Within DD-PBE0 on HSE06 geometries, a substitutional Ni impurity at the Ga site in wurtzite GaN in P63mc, No. 186 (charge 0, spin 3/2, about C3v symmetry, nucleus: Ga with 4 N at 1.94 to 1.96 Å, 3.17 Å from the atom with the most spin, mean of 3 alike, the higher in isotropic coupling's size of 2 such) is found to have a quadrupole coupling eQVzz/h of ⁶⁹Ga of 3.27 MHz and a net spin on the atom (in its Voronoi cell) of 0.005 electrons.
A substitutional Na impurity at the Ga site in beta-Ga2O3 (charge -1, spin 1/2, on the Ga site with 6 O at a mean 2.00 Å, about C1 symmetry, nucleus: Ga with 4 O at 1.83 to 1.85 Å, 3.16 Å from the atom with the most spin) was studied in HSE06 hybrid DFT, where its quadrupole coupling eQVzz/h of ⁶⁹Ga equals 12.6 MHz, its field-gradient asymmetry η equals 0.50, its net spin on the atom (in its Voronoi cell) equals -0.002 electrons and its net p spin on the atom (in its PAW sphere) equals -0.001 electrons.